Simulation summary

Formula & Symmetry & System & Functional & Calculated lowest direct bandgap [eV] \\
\hline
ordered Hf₀.₂₅Zr₀.₇₅O₂ & P4̄m2, No. 115 & shear strain of +5.4% between the [110] and [001] directions & HSE06@PBE & 6.213 \\
BaPbZr2O6 & Pmm2 & +1.5% biaxial strain in the (100) plane & DFT-HSE06 & 4.972 \\